Calculated properties

monoclinic K2LaBiO4 (P2/m) was studied in r2SCAN shifted to the HSE06 gap with spin–orbit coupling, where its theoretical absorption edge offset above Eg equals 0.49 eV, its direct-transition absorption onset at α = 10 × 10⁴ cm⁻¹ equals 3.84 eV, its 589 nm absorption coefficient due to k-conserving transitions equals 0.00 per μm and its maximum theoretical PV efficiency for a 0.5-micrometer-thick absorber (direct absorption only) equals 3.8 %.